Computed values

1. Ti2CrIr2NiGa2 (P-4m2): DFT-r2SCAN (remark: doubtful; without LO-TO splitting) highest optical phonon frequency at Γ 295 cm⁻¹
2. SnCo3Mn2 (P-3m1): WC net magnetization 1.51 Bohr magnetons per atom
3. Sc6O (P-31m), -1.2% biaxial strain in the (0001) plane: DFT-PBEsol N(E) within ~0.2 eV of E_F 1.478 states/eV per atom, strain energy 3.235 meV atom⁻¹, average in-plane stress (σ_xx + σ_yy)/2 (tensile > 0) -1.980 GPa
4. CsTaN2O8 (C2/m): DFT-r2SCAN (remark: doubtful) electron effective mass 1.05 m_0
5. RhCoBaP2 (I-4m2): DFT-PBEsol lowest ω_opt(Γ) (< 0 if imaginary) 92.46 cm⁻¹
6. CS2 (Pa-3): SCAN+rVV10 electron effective mass 1.98 m_0
7. Pb3Mg2S3Se2 (Imm2), at 4 GPa: DFT-HSE06 cell parameter a 3.942 Å, unit cell dimension b 5.729 Å, lattice parameter c 20.21 Å, theoretical density 6.726 g/cm³, average nearest-neighbor distance ⟨d_NN⟩ 2.713 Å, shortest bond length from Se to its first coordination sphere 2.803 Å
8. ZnHgMg2S4 (Cm): DFT-HSE06 V/N 22.7 Å³/atom